gas-phase reaction Mo(acac)3 → Mo(acac)2 + acac, acac: acetylacetonate / a collision-limit estimate on r2SCAN-D4//PBE0-D3(BJ) with Lindemann falloff (remark: not checked against measurements) / log k upper limit (base 10, k in s⁻¹) at 300 °C and 100 Pa N2: -15.3